Simulation summary

r2SCAN+U and HSE06 gives Zr₁₅VO₃₂ (#1) a strongest IR peak position of 399 cm-1, an integrated intensity of the strongest infrared absorption band of 4134 km/mol, a combined IR intensity of all vibrational modes of 61122 km/mol and a highest LO frequency of the IR-active modes of 820 cm-1.
r2SCAN+U and HSE06 predicts that Sr₄CoO₆ (#167) has a strongest IR peak position of 247 cm-1, an integrated intensity of the strongest infrared absorption band of 1302 km/mol, a combined IR intensity of all vibrational modes of 6827 km/mol and a highest LO frequency of the IR-active modes of 564 cm-1.
r2SCAN meta-GGA gives magnesium monosulfide (#160) a strongest IR peak position of 338 cm-1, an integrated intensity of the strongest infrared absorption band of 378 km/mol, a combined IR intensity of all vibrational modes of 760 km/mol and a highest LO frequency of the IR-active modes of 434 cm-1. Experimentally, MgS (NaCl type, Fm-3m) has a zone-centre LO phonon of 430 cm⁻¹.
r2SCAN+rVV10 and r2SCAN gives Rb2AgNbS4 (Fddd) a strongest IR peak position of 416 cm-1, an integrated intensity of the strongest infrared absorption band of 512 km/mol, a combined IR intensity of all vibrational modes of 1254 km/mol and a highest LO frequency of the IR-active modes of 444 cm-1.
r2SCAN meta-GGA predicts that BaAg₂F₄ (#88) has a strongest IR peak position of 330 cm-1, an integrated intensity of the strongest infrared absorption band of 331 km/mol, a combined IR intensity of all vibrational modes of 1251 km/mol and a highest LO frequency of the IR-active modes of 376 cm-1.
r2SCAN meta-GGA gives ZnPdF6 (R-3) a strongest IR peak position of 575 cm-1, an integrated intensity of the strongest infrared absorption band of 999 km/mol, a combined IR intensity of all vibrational modes of 2052 km/mol and a highest LO frequency of the IR-active modes of 646 cm-1.
r2SCAN+rVV10 and r2SCAN predicts that rhombohedral molybdenum(IV) sulfide has a strongest IR peak position of 384 cm-1, an integrated intensity of the strongest infrared absorption band of 37.0 km/mol, a combined IR intensity of all vibrational modes of 43.9 km/mol and a highest LO frequency of the IR-active modes of 471 cm-1.
r2SCAN+U and HSE06 predicts that Na3Ni(CO3)(PO4) (P21/m) has a strongest IR peak position of 1551 cm-1, an integrated intensity of the strongest infrared absorption band of 1192 km/mol, a combined IR intensity of all vibrational modes of 6810 km/mol and a highest LO frequency of the IR-active modes of 1608 cm-1.
r2SCAN meta-GGA predicts that Y₃Sb₅O₁₂ (#217) has a strongest IR peak position of 442 cm-1, an integrated intensity of the strongest infrared absorption band of 6834 km/mol, a combined IR intensity of all vibrational modes of 18458 km/mol and a highest LO frequency of the IR-active modes of 702 cm-1.
r2SCAN meta-GGA predicts that CsVO2(SeO3) (P21) has a strongest IR peak position of 672 cm-1, an integrated intensity of the strongest infrared absorption band of 532 km/mol, a combined IR intensity of all vibrational modes of 4997 km/mol and a highest LO frequency of the IR-active modes of 995 cm-1.
r2SCAN meta-GGA gives Cu₃MoO₃F₃ (#146) a strongest IR peak position of 702 cm-1, an integrated intensity of the strongest infrared absorption band of 3121 km/mol, a combined IR intensity of all vibrational modes of 5577 km/mol and a highest LO frequency of the IR-active modes of 751 cm-1.
r2SCAN meta-GGA predicts that gallium orthoniobate (#30) has a strongest IR peak position of 540 cm-1, an integrated intensity of the strongest infrared absorption band of 1130 km/mol, a combined IR intensity of all vibrational modes of 7748 km/mol and a highest LO frequency of the IR-active modes of 851 cm-1.
r2SCAN meta-GGA gives In₂Zr₃OF₁₂ (#166) a strongest IR peak position of 434 cm-1, an integrated intensity of the strongest infrared absorption band of 1575 km/mol, a combined IR intensity of all vibrational modes of 8224 km/mol and a highest LO frequency of the IR-active modes of 674 cm-1.
r2SCAN meta-GGA predicts that zirconium titanate (#13) has a strongest IR peak position of 420 cm-1, an integrated intensity of the strongest infrared absorption band of 1684 km/mol, a combined IR intensity of all vibrational modes of 8827 km/mol and a highest LO frequency of the IR-active modes of 829 cm-1.
r2SCAN+rVV10 and r2SCAN gives HfGe₂F₈ (#12) a strongest IR peak position of 54 cm-1, an integrated intensity of the strongest infrared absorption band of 1097 km/mol, a combined IR intensity of all vibrational modes of 4571 km/mol and a highest LO frequency of the IR-active modes of 620 cm-1.
r2SCAN meta-GGA predicts that AgAlO2 (P63/mmc) has a strongest IR peak position of 481 cm-1, an integrated intensity of the strongest infrared absorption band of 1654 km/mol, a combined IR intensity of all vibrational modes of 2760 km/mol and a highest LO frequency of the IR-active modes of 820 cm-1.